DFT results

- amorphous InGaZnO4 (cooled at 3 K/ps), O atom (neighbours Zn at 1.91 Å (which has 3 O), Zn at 2.06 Å (4 O), In at 2.11 Å (6 O), In at 2.17 Å (6 O); 3.09 Å from the defect) at an O vacancy with one H 2.8 Å away (charge 0; as H on metal; the missing O was bonded to 1 Ga and 3 Zn; the metals nearest to the vacant site are Zn at 1.9 Å, In at 2.2 Å, Zn at 2.6 Å, Zn at 2.7 Å and Zn at 3.1 Å): r2SCAN (remark: a learned potential made the glass; it may ionize in a larger cell; this form is never the stable one in HSE06) net s spin on the atom (in its PAW sphere) 0.005 electrons, net p spin on the atom (in its PAW sphere) 0.034 electrons